{"compound": "reaction Ir(C2H4)2(Cp)* → Ir(cyclo[CCHCHCHCH])(C2H4)2* + H* on Ir(111) precovered with 5.6 NH per nm²", "system": "simulation cell of 1.61 nm² in the surface plane", "method": "harmonic transition-state theory on rev-vdW-DF2", "remark": "this method missed its lab check on clean surfaces' barriers; the layer rearranges into a lower form than its reference; counts from the reactant's rearranged layer; the search may have missed a lower arrangement of the layer; may be too fast, as any rise to the separated fragments isn't counted", "log10 k_f(200 °C) in s⁻¹": 7.0, "log10 k_f(300 °C) in s⁻¹": 8.0, "log10 k_f(400 °C) in s⁻¹": 8.6}